DFT results

Formula & Space group & measured & Theory & Remark & Heat of formation [eV per atom] \\
\hline
ZrN & P-62m & ZrN (Fm-3m): formation enthalpy -365.5 kJ/mol, or -1.894 eV/atom (298 K) & RPA@PBEsol & doubtful: it includes the strain energy of another functional's geometry & -1.5 \\
tetragonal intermetallic PtAu2In & P4/mmm & - & mBEEF & - & -0.2 \\
Ni3Zn3Si & R-3m & - & r²SCAN & - & -0.2 \\
Al2B & P-3m1 & - & r²SCAN & - & 0.0 \\
hexagonal intermetallic LuCuCd & P6_3/mmc & - & PET-MAD-S 1.6 (machine-learned potential) & - & -0.2 \\
trigonal intermetallic Sc3Pt2 & P-3m1 & - & rev-vdW-DF2 & - & -1.1 \\
LaScNi2Ga2 & P-3m1 & - & LDA & - & -0.6 \\
tetragonal SrCdO2 (strontium cadmium oxide) & P4/mmm & - & WC & - & -1.8 \\